Q: What does r2SCAN give for dihafnium silicide [P$\bar{6}$2m]?
A: The density is 11.30 g/cm³, the mean distance to the nearest neighbour is 2.740 Å, the lattice constant a is 7.262 Å, the lattice constant c is 3.717 Å and the shortest distance from Hf to another atom is 2.627 Å.
Measurements on Hf2Si (C16, I4/mcm) find a density of 11.7 g/cm³ (X-ray density).

Q: What does HSE03 give for Se$_{5}$Sn$_{3}$Te$_{3}$V [P3m1]?
A: The magnetic moment is 0.11 μB/atom.

Q: What does EAM (force field) give for Au$_{4}$Ti [Pnma]?
A: The lowest optical phonon at the zone centre (negative if imaginary) is 26.45 cm⁻¹.

Task: estimate the PBEsol result for Fe$_{4}$GaHf$_{3}$ [R$\bar{3}$m].
Answer: volume 13.9 Å³/atom

Q: What does EAM (force field) give for CoFeNi$_{2}$ [I4/mmm] (remark: without LO-TO splitting)?
A: The highest zone-center phonon is 312 cm-1.

Q: What does MS1 give for HfKO$_{6}$TiY [F$\bar{4}$3m] (under 4 GPa)?
A: The hole mass (harmonic mean over directions) is 1.197 m_e.

Task: estimate the PBEsol result for Ba$_{2}$O$_{6}$SnTi [P4/mmm] (sheared by +1.8% between the [001] and [110] axes).
Answer: electron effective mass 0.39 m_e

Q: What does PBEsol give for Al$_{4}$Fe$_{5}$In [P4/mmm]?
A: The formation energy is -0.21 eV/atom.